SnZn2SiAs4 (space group I-4, tetragonal) by Boltzmann equation in r2SCAN -> r2SCAN BTE coherent share of κ_lat at 300 K 0.60 %, lattice thermal conductivity anisotropy ratio κ_max/κ_min at 300 K (BTE, r2SCAN) 1.03, κ_lat along the lowest-conductivity axis (T = 300 K, BTE, r²SCAN) 14.60 W/(m K), r2SCAN average phonon linewidth-to-frequency ratio at 300 K 0.6 %, Tr(κ_L)/3 at 300 K from DFT (r2SCAN) and the Boltzmann transport equation 14.94 W/(m K)
Ti5LiN6 (space group C2/m, monoclinic), spin-orbit: if heavy by phonons alone in r2SCAN, at 300 K -> intrinsic (phonon-limited) resistivity ρ_e-ph at T = 300 K (r²SCAN plus SOC correction, if any) 27.28 micro-ohm cm, electron MFP at 300 K (r²SCAN, incl. SOC correction if any) 4.3 nm